First-principles data

With vdW-DF-cx, we obtain for a slab cut parallel to the (010) plane of Au5Cu (~8 Å slab cut parallel to {11-20} of the hexagonal parent structure, with Pd occupying the outermost Au sites) a work function of 4.91 eV.
Calculations on In7FeSe8 (Pm) (middle pair) with HSE06+D3(BJ) (remark: doubtful: the moment doesn't fit the electron count, so bands are partly filled on this k-mesh) yield a calculated electronic gap between occupied and empty levels of 0.000 eV, a cell spin magnetic moment of 9 μB, a largest local spin magnetic moment μ_spin of 3.677 μB and a calculated largest energy gap near the Fermi level of 0.400 eV.
Calculations on La2ZrScBiSb (Imm2) with DFT-LDA yield a DOS within ~0.4 eV of EF of 1.404 states/eV per atom.
Calculations on Hf4NbMoC4N2 (C2) with HSE06 hybrid DFT yield a DOS within ~0.4 eV of EF of 0.244 states/eV per atom and an alloy formation enthalpy from the Amm2 parent compounds Hf4NbMoN6 and Hf4NbMoC6 of -5.920 meV per atom.
With TASK, we obtain for Mg2CdZn3O6 (Pm) a calculated largest energy gap near the Fermi level of 2.364 eV and a calculated electronic gap between occupied and empty levels of 2.364 eV.
Calculations on Y2Sc2GaN5 (R-3m) with DD-RSH-CAM yield a calculated largest energy gap near the Fermi level of 1.407 eV and a calculated electronic gap between occupied and empty levels of 1.407 eV.
With r2SCAN meta-GGA, we obtain for an Y_In^{0} center (site 2 of 2) in CsYIn2Br6 (R3) (30-atom cell, chemical potentials of the pure elements) an E_f of -0.24 eV.
Calculations on the (001) facet of KHgS (C2/m) (film 21.3 angstroms in thickness) with r2SCAN meta-GGA yield an E_vac − E_VBM of 3.18 eV.
With HSE06 hybrid DFT, we obtain for the (100) facet of Co3Ni (I4/mmm) (film 3.5 angstroms in thickness) (remark: doubtful) an electron spin polarization in an energy window around EF of -28.36 %.
With r2SCAN meta-GGA, we obtain for K5RbAu2Br4 (C2) a ΔHf of -1.46 eV per atom.
With GGA-PBEsol, we obtain for the (11-20) facet of Na2LiCoH6 (P-3m1) (film 10.0 angstroms in thickness) an E_vac − E_VBM of 4.15 eV.
Calculations on HfTiTe4 (P2/m) with r2SCAN+D3(BJ) (remark: doubtful) yield a DOS within ~0.4 eV of EF of 0.349 states/eV per atom.